According to r²SCAN+rVV10, bulk wurtzite Al0.86Sc0.14N (ordered alloy with zigzag chains of the rarer cation, stress-free) (remark: not checked against measurements) has an edge a of its 28-atom cell of 8.374 Å, an edge b of its 28-atom cell of 8.395 Å and an edge c of its 28-atom cell of 4.972 Å.